Calculations on Sb(Sn) in Ti5Ga2Sn (Fmmm) (1 in every 4 substituted) with DFT-HSE06 yield a substitution energy of -0.71 eV.
Calculations on Zr(Hg) in zinc-blende mercuric selenide (F-43m) (1 in every 16 substituted) with SCAN+rVV10 (remark: doubtful: it includes the strain energy of another functional's geometry) yield a substitution energy of -1.56 eV.
Calculations on Ge(Ga) (8-fold site) in Zr5Ga4 (P6_3/mcm) (1 in every 16 substituted) with SevenNet-0 (machine-learned potential) yield a substitution energy of -0.66 eV.
With DFT-PBEsol, we obtain for Ge(In) in Cu17In2 (R-3m) (1 in every 4 substituted) a substitution energy of 0.87 eV.
With PET-OMAD-S (machine-learned potential), we obtain for Cu(Mg) in Mg2In9Sn (P4/mmm) (1 in every 4 substituted) a substitution energy of 0.70 eV.
Calculations on Br(S) (site 2 of 3) in AlPS3Se (P1) (1 in every 18 substituted) with DFT-PBEsol yield a substitution energy of 0.55 eV.
With DFT-r2SCAN, we obtain for W substituting for Hf (site 3 of 4) in Hf4TaNb3N8 (Pm) (1 in 8) (remark: doubtful) a substitution energy of 3.26 eV.
With DFT-r2SCAN, we obtain for Co(In) in ε-indium sulphide (1 in every 12 substituted) a substitution energy of 1.65 eV.
Calculations on P(Se) (3-fold site) in GeSb2SeTe3 (Pm) (1 in every 4 substituted) with DFT (LDA) (remark: doubtful: it includes the strain energy of another functional's geometry) yield a substitution energy of 0.91 eV.
Calculations on Rh(Ni) in epsilon-FeSi-type nickel monosilicide (1 in every 16 substituted) with r2SCAN+rVV10 yield a substitution energy of -0.85 eV.
Calculations on Cl(Te) (4-fold site) in InGaSTe (Pm) (1 in every 8 substituted) with DFT-HSE06 (remark: doubtful: it includes the strain energy of another functional's geometry) yield a substitution energy of 0.43 eV.
Calculations on Ni(Co) (site 2 of 3) in Co5Al4Ge (P4/mmm) (1 in every 20 substituted) with N12 (remark: doubtful: it includes the strain energy of another functional's geometry) yield a substitution energy of 0.10 eV.
With SevenNet-l3i5 (machine-learned potential), we obtain for V substituting for Pd in TaPd2 (Immm) (1 in 18) a substitution energy of 0.60 eV.
With DFT-r2SCAN, we obtain for Al substituting for Ga in Ag2GaGeTe4 (I-4) (1 in 4) a substitution energy of -0.39 eV.
Calculations on Pd(Ni) in Ti3Ni4Ge2Si2 (C2/m) (1 in every 12 substituted) with OFR2 (remark: doubtful: it includes the strain energy of another functional's geometry) yield a substitution energy of 0.36 eV.
With PET-OMat-S (machine-learned potential), we obtain for Ge(Si) in NpPd2Si2 (I4/mmm) (1 in every 10 substituted) (remark: not the ground state) a substitution energy of 0.45 eV.
Calculations on Fe(Au) in body-centered cubic gold (1 in every 32 substituted) with r2SCAN+rVV10 (remark: doubtful: the run may have ended in a false, metastable or unconverged electronic or spin state) yield a substitution energy of 0.51 eV.
With DFT-r2SCAN, we obtain for Zn(Co) in Zr3Co4Ge4 (C2/m) (1 in every 12 substituted) a substitution energy of 0.13 eV.
With DFT-r2SCAN, we obtain for Bi substituting for Mn (site 1 of 2) in Cs2Mn3Se4 (Ibam) (1 in 12) (remark: not the ground state) a substitution energy of 2.44 eV.
With DFT-HSE06, we obtain for As(P) (4-fold site) in magnesium tetraphosphide (P-1) (1 in every 24 substituted) (remark: doubtful: the cell isn't fully relaxed) a substitution energy of 0.22 eV.
Calculations on S(As) (site 1 of 2) in Al3PAsSb (P3m1) (1 in every 8 substituted) with DFT-HSE06 (remark: doubtful: it includes the strain energy of another functional's geometry) yield a substitution energy of 0.60 eV.
Calculations on Al(Cd) in cadmium carbodiimide (R-3m) (1 in every 8 substituted) with DFT-r2SCAN (remark: doubtful) yield a substitution energy of -0.99 eV.
Calculations on Sc(Te) in α-tellurium(IV) oxide (1 in every 16 substituted) with r2SCAN+rVV10 (remark: doubtful: it includes the strain energy of another functional's geometry) yield a substitution energy of -4.99 eV.
With PET-OMAD-S (machine-learned potential), we obtain for Zr(Hf) in HfNi2B2 (I4/mmm) (1 in every 5 substituted) a substitution energy of 0.02 eV.
With HSE06+D3(BJ), we obtain for I(Te) (site 2 of 3) in Sb4Te3 (C2/m) (1 in every 18 substituted) (remark: doubtful: it includes the strain energy of another functional's geometry) a substitution energy of -0.02 eV.
Calculations on Ti(In) in ordered In0.25Al0.75P (R3m) (1 in every 4 substituted) with PET-OMat-S (machine-learned potential) yield a substitution energy of -0.46 eV.
With r2SCAN+rVV10, we obtain for Br substituting for Te (6-fold site) in Sn2Sb2STe4 (P-3m1) (1 in 16) a substitution energy of -0.18 eV.
Calculations on O substituting for Cl (site 2 of 3) in MoSCl3 (P-1) (1 in 24) with HSE06+D3(BJ) (remark: doubtful: it includes the strain energy of another functional's geometry) yield a substitution energy of -0.13 eV.
Calculations on Pb substituting for Sn (5-fold site) in Sr2Rh4Sn3Sb (C222) (1 in 9) with DFT-PBEsol yield a substitution energy of 0.90 eV.
With PET-OMat-S (machine-learned potential), we obtain for Sb(Sn) in Pd3Sn2S2 (I2_13) (1 in every 8 substituted) a substitution energy of 0.36 eV.
With DFT-r2SCAN, we obtain for As(Ir) in iridium dioxide (Pa-3) (1 in every 16 substituted) (remark: doubtful) a substitution energy of 0.00 eV.
Calculations on Cu(Sn) in 4H-tin(IV) sulfide (P6_3mc) (1 in every 8 substituted) with rVV10 yield a substitution energy of 2.33 eV.